Computed values

We ran PBEsol on ZnBAlS₄ (space group #82) and found that its lowest zone-center optical phonon frequency (negative if imaginary) is 119.6 1/cm, its average high-frequency dielectric constant is 5.773, its mean phonon thermal conductivity κ_ph at a temperature of 300 K is 12.92 W/m-K, its lattice thermal conductivity perpendicular to the c axis at room temperature is 11.52 W/m-K, its c-axis phonon thermal conductivity κ_ph at room temperature is 15.70 W/m-K and its orientation-averaged phonon thermal conductivity at room temperature for isotopically pure material is 13.22 W/m-K.

When CsMgAuSe₂ (space group #13) is calculated with PBEsol (remark: doubtful: it relaxed to a cell whose proportions differ from the given one's by over 8%), the lowest zone-center optical phonon frequency (negative if imaginary) is 29.06 1/cm, the average high-frequency dielectric constant is 5.439 and the static refractive index n(0) averaged over directions is 2.332.